DFT results

According to DFT-LDA, wurtzite-type GaN with charge-balanced vacancy concentrations of 4.17% on the cation sublattice and 4.17% on the N sublattice (stress-free, Ga46N46 cell) (remark: the same calculation in r2SCAN+rVV10 missed its lab check) has a high-frequency dielectric constant perpendicular to the c axis of 6.00 and an ion-clamped dielectric constant parallel to c of 5.98.
At the HISS level, a Si dangling bond (backed by two Si and one Ge, a centre of the Pb family) near the interface of SiO2 on Si0.75Ge0.25(001) strained to the silicon lattice (0.9 Å into the Si0.75Ge0.25 from interface 1, total charge 0, reaction: Si-H + H2O → Si-OH + H2) (remark: one path at one site in one model; an end point may not be fully relaxed; not checked against measurements) shows a reverse reaction barrier of 1.97 eV.
At the CCSD(T)//PBE0-D3(BJ) level, the gas-phase reaction Te(NEt2)2 → Te(NHEt)(NEt2) + C2H4 (remark: not checked against measurements) shows a ΔH‡ (298 K), one step of 256.6 kJ mol⁻¹.
At the harmonic transition-state theory on rev-vdW-DF2 level, the dissociation of adsorbed CH2NH2 into adsorbed CH2NH and H on Mo/Si-terminated tetragonal MoSi2(110) (remark: this method missed its lab check on barriers) shows a lg(k_fwd/s⁻¹) at 200 °C of 3.1, a lg(k_fwd/s⁻¹) at 300 °C of 4.7, a lg(k_fwd/s⁻¹) at 400 °C of 5.9 and a log10 of the backward rate constant in site⁻¹ s⁻¹ at 300 °C and unit coverages of -0.2.
At the r2SCAN+rVV10 level, Si2H6 adsorption on Ge(100)-2×1 with a single Cl on each atom of every dimer (coverage 0.78 per nm², intact) (remark: at best metastable, as a reacted form is lower in r2SCAN+rVV10) shows a minimum non-bonding separation of adsorbate Si from surface Cl of 3.64 Å, a largest Si-Si bond length change, adsorbed minus free molecule of 0.005 Å and a largest change in d(Si–H) from the free to the adsorbed molecule of -0.001 Å.
At the transition-state theory on HSE06-D3(BJ)//r2SCAN+rVV10 level, (dimethylamino)dimethyl(3,3,3-trifluoropropyl)silane adsorbed on methylated a-SiO2 representing SiOCH, with surface densities of 2.8 nm⁻² for Si-CH3 and 1.4 nm⁻² for OH (1.45 nm² cell, gas at 10 Pa) (remark: not checked against measurements; one patch of a glass that a learned potential made; the slab may have a lower form) shows a lg θ_eq for molecular adsorption at 250 °C, with no reactions considered of -6.3.
According to r2SCAN with semicore states, an In atom (bonded to 6 O at 2.05 to 2.49 Å) in a-InGaZnO (In:Ga:Zn = 2:1:1) (defect-free, quenched sample 2) (remark: such values missed their lab check, which had only other elements; a learned potential made the glass) has a QCC C_Q for In-115 of -139 MHz.
At the harmonic transition-state theory on RPBE//rev-vdW-DF2 level, the elementary step Al(CH3)2Cl* → Al(CH3)2* + Cl* at the Al/Sc-terminated (111) surface of Al3Sc (remark: no saddle, as the path falls straight to the products) shows a lg(k_fwd/s⁻¹) at 200 °C of 9.8, a lg(k_fwd/s⁻¹) at 300 °C of 10.2, a lg(k_fwd/s⁻¹) at 400 °C of 10.5, a log10 of the backward rate constant in site⁻¹ s⁻¹ at 300 °C and unit coverages of 9.6 and a log10 of the reactive uptake coefficient per gas-surface collision at T = 300 °C of -2.5.
At the HISS level, oxygen vacancy in amorphous mixed Ga–Zn oxide, metal ratio Ga:Zn = 2:1 (168-atom sample no. 1, Fermi level at the conduction band minimum, against ½O2) (remark: a learned potential made the glass; not checked against measurements) shows a formation energy at the most stable site in charge state +2 of 4.15 eV and a formation energy at the most stable site in charge state 0 of 3.13 eV.
According to PBEsol + Boltzmann transport, SrAu5 (P6/mmm) (remark: the same calculation in r2SCAN missed its lab check) has an electron-phonon resistivity at 673 K along [100] of 42.6 μΩ cm, an electron-phonon resistivity at 673 K along [001] of 16.1 μΩ cm and a direction-averaged phonon-limited resistivity at 673 K of 27.5 μΩ cm.
According to LC-ωPBE-D3(BJ)/SMD//B3LYP-D4, the aqueous cleavage of the Si-O bond of Si(OH)-O at a corner of the prism Si6O9, on the edge between its two triangles, whose other corners bear H (a cluster model of SiO2) by F⁻ (3 further explicit waters, etchant at 1 mol/L, associative path) (remark: this method missed its lab check) has an activation free energy at 25 °C (largest rise from the reactants or any earlier minimum) of 71.7 kJ mol⁻¹ and a per-bond log10 TST rate (rate in s⁻¹) for 1 M etchant at T = 25 °C of 0.2.
According to B2GP-PLYP-D3(BJ)//ωB97X-D3(BJ), the unimolecular decomposition of CHFBr2(g) to CHFBr(g) and Br(g) (remark: not checked against measurements) has a bond dissociation energy (BDE) at 0 K of 2.69 eV.
According to RPBE, In-doped Cu Σ5 (210)[001] symmetric tilt grain boundary (fcc) (one solute atom per 0.86 nm²) (remark: only its sign in r2SCAN was checked against measurements) has an effect of solute on work of separation, per solute atom, Rice-Wang (positive = cohesion-enhancing, negative = embrittling), ground-state solute site on either fracture surface of -0.40 eV.
At the B2GP-PLYP-D3(BJ)//ωB97X-D3(BJ) level, the gas-phase dissociation MgH(NEtMe) → Mg(NEtMe) + H (remark: not checked against measurements) shows a bond dissociation energy (BDE) at 0 K of 2.88 eV.
According to harmonic transition-state theory on rev-vdW-DF2, the SiClN(CH3)2* → SiN(CH3)2* + Cl* step on ruthenium/silicon-terminated CsCl-type RuSi(110) (remark: this method missed its lab check on barriers) has a lg(k_fwd/s⁻¹) at 200 °C of 6.0, a lg(k_fwd/s⁻¹) at 300 °C of 7.5, a lg(k_fwd/s⁻¹) at 400 °C of 8.5 and a log10 of the backward rate constant in site⁻¹ s⁻¹ at 300 °C and unit coverages of 10.5.
At the B2GP-PLYP-D3(BJ)//ωB97X-D3(BJ) level, the gas-phase dissociative ionization e⁻ + SiH2(SiMe3) → SiH2⁺ + SiMe3 + 2 e⁻ (remark: not checked against measurements) shows a 0 K thermochemical threshold energy of 11.50 eV.